Ru(cyclo[CCHCHCHCH]) adsorbed on Ru(0001) precovered with 3.9 O per nm² (1.02 nm² cell) was studied in rev-vdW-DF2, where its shortest Ru-Ru bond length at the adsorbate/surface interface equals 2.36 Å, its shortest C-Ru distance (adsorbate C, surface Ru) equals 2.19 Å, its d_Ru–C of the adsorbed species equals 1.98 Å and its longest intra-adsorbate C-C bond length equals 1.49 Å.
Within r²SCAN+rVV10, RuO$_{4}$ adsorbed on a bare RuAl(110) slab (molecular adsorbate, areal density 1.00 nm⁻²) (remark: partly dissociated, with a bond stretched by over 18%; at best metastable, as a reacted form is lower in r2SCAN+rVV10) is found to have a shortest Ru–Ru adsorbate–surface bond of 2.62 Å, a shortest adsorbate–surface Ru–Al distance of 2.34 Å, a shortest adsorbate–surface O–Ru distance of 2.08 Å, a shortest adsorbate–surface O–Al distance of 2.01 Å and a largest-magnitude change in Ru-O bond length on adsorption (signed) of 0.370 Å.